| formula | system | functional | remark | reaction energy (electronic) [eV] | Gibbs reaction energy at 200 °C, all gases at 1 bar each [eV] | Gibbs reaction energy at 300 °C, all gases at 1 bar each [eV] | Gibbs reaction energy at 400 °C, all gases at 1 bar each [eV] |
|---|---|---|---|---|---|---|---|
| the reaction Ru(tmm)(CO)3(g) + 11/3 O3(g) → Ru(s) + 4 CO2(g) + 3 CO(g) + 3 H2O(g) | tmm: trimethylenemethane | rev-vdW-DF2 | this method missed its lab check, putting depositions too far uphill | -25.57 | -29.15 | -29.90 | -30.64 |
| reaction Mo(CH2CHCH2)Cp(CO)2(g) + 5 NH3(g) → Mo(s) + CH2CCH2(g) + 5 HCN(g) + 2 CO(g) + 8 H2(g) | - | rev-vdW-DF2 | this method missed its lab check, putting depositions too far uphill | 13.77 | 5.03 | 3.64 | 2.23 |